DFT results

Meep, on r²SCAN predicts that Sc$_{2}$ZrRu$_{3}$ in Cmmm, no. 65 has an extinction ratio of the wire grid at 365 nm of 51.7 dB and a wire-grid polarizer transmittance at 365 nm of 60 %.